DFT results

compound	symmetry	system	method	remark	result
ε-Mn₄N	-	Ag atom occupying a Mn lattice site (AgMn) (12-fold site), substitution level 1/32	DFT-r2SCAN	-	density of states within about 0.4 eV of the Fermi level 0.721 states/eV per atom; spin polarisation near the Fermi level -49.17 %; net spin moment of the cell 108.4 μB; largest spin moment on one atom 4.022 μB
tetragonal Pt-Zn compound Pt₅Zn	#123	-	HISS	-	density of states within about 0.4 eV of the Fermi level 0.720 states/eV per atom
tetragonal Y-Zn-Ga compound YZn₆Ga₂	#123	Ca atom occupying an Y lattice site (CaY), substitution level 1/4	DFT-PBEsol	-	density of states within about 0.4 eV of the Fermi level 0.245 states/eV per atom
CaY2SnN	P4/mmm	neutral Ca-on-Y antisite, 30-atom cell	DFT-PBEsol	-	density of states within about 0.4 eV of the Fermi level 0.376 states/eV per atom
monoclinic Pd-Cu-In compound Pd₄CuIn	#12	Pt atom occupying a Pd lattice site (PtPd) (next to 2 Cu, 3 In and 7 Pd), substitution level 1/24	DFT-PBEsol	-	density of states within about 0.4 eV of the Fermi level 0.606 states/eV per atom
trigonal Ba₃AgSb₂O₉	#164	-	DFT-HSE06	doubtful: a missing or small moment may come from starting with too little spin, or none	density of states within about 0.4 eV of the Fermi level 0.191 states/eV per atom
orthorhombic Ta-Ir compound TaIr	#51	Hf atom occupying a Ta lattice site (HfTa) (site 1 of 2), substitution level 1/12	HSEsol	-	density of states within about 0.4 eV of the Fermi level 0.597 states/eV per atom
triclinic copper iodide (CuI₃)	#2	neutral interstitial O (Oᵢ), 32-site supercell	HSE12s	-	density of states within about 0.4 eV of the Fermi level 0.401 states/eV per atom
hexagonal Ni-In compound Ni₃In	#194	Pt atom occupying an In lattice site (PtIn), substitution level 1/6	DFT-r2SCAN	-	density of states within about 0.4 eV of the Fermi level 0.941 states/eV per atom; spin polarisation near the Fermi level -47.56 %; largest spin moment on one atom 0.425 μB
Ti2MnIr2NiAl2	P-4m2	Ag substituting for Ni, 1 in 4	TM	-	density of states within about 0.4 eV of the Fermi level 0.417 states/eV per atom
tetragonal magnesium yttrium aluminum nitride (MgY₂AlN)	#123	O atom occupying a N lattice site (ON), substitution level 1/8	DFT (LDA)	-	density of states within about 0.4 eV of the Fermi level 0.283 states/eV per atom
cubic nickel boride (Ni₂B)	#225	-	DFT-PBEsol	-	density of states within about 0.4 eV of the Fermi level 0.404 states/eV per atom
Sr2In	P31m	-	DFT-PBEsol	-	density of states within about 0.4 eV of the Fermi level 0.951 states/eV per atom
hexagonal niobium sulfide (Nb₃S₄)	#176	Ga atom occupying a Nb lattice site (GaNb), substitution level 1/12	GFN1-xTB (tight binding)	-	density of states within about 0.4 eV of the Fermi level 0.894 states/eV per atom
rhombohedral sodium titanium tantalum oxide (NaTi₂TaO₆)	#148	-	DFT-PBEsol	-	density of states within about 0.4 eV of the Fermi level 0.492 states/eV per atom; shear modulus (Hill average) 57.80 GPa; Young's modulus (Hill average) 149.8 GPa; elastic constant C11 220.4 GPa; elastic constant C12 68.85 GPa; elastic constant C13 76.23 GPa
orthorhombic iron cobalt silicide (FeCoSi)	#62	-	DFT-r2SCAN	-	density of states within about 0.4 eV of the Fermi level 0.706 states/eV per atom; spin polarisation near the Fermi level -50.09 %; largest spin moment on one atom 2.302 μB
tetragonal Ag-In-Ga compound Ag₉In₂Ga	#123	-	r²SCAN+SOC	-	density of states within about 0.4 eV of the Fermi level 0.312 states/eV per atom
Sc4Hf3TaN8	R-3m	-	TM	-	density of states within about 0.4 eV of the Fermi level 0.249 states/eV per atom
hexagonal Mg-Ru-Ga compound Mg₃Ru₂Ga₃	#189	Ni atom occupying a Ru lattice site (NiRu), substitution level 1/6	DFT-PBEsol	-	density of states within about 0.4 eV of the Fermi level 0.483 states/eV per atom
CdI2-type TiTe₂	-	-	DFT (LDA)	-	density of states within about 0.4 eV of the Fermi level 0.571 states/eV per atom
CuPSe	Pnma	-	DFT (LDA)	-	density of states within about 0.4 eV of the Fermi level 0.213 states/eV per atom
Cr23C6	Fm-3m	N substituting for C, 1 in 6	DFT-PBEsol	-	density of states within about 0.4 eV of the Fermi level 0.848 states/eV per atom
hexagonal Sb₂Te	#164	Cd atom occupying a Sb lattice site (CdSb) (site 3 of 3), substitution level 1/24	r²SCAN+rVV10	-	density of states within about 0.4 eV of the Fermi level 0.223 states/eV per atom
orthorhombic iridium platinum nickel silicide (Ir₂PtNiSi₄)	#38	-	N12	-	density of states within about 0.4 eV of the Fermi level 0.300 states/eV per atom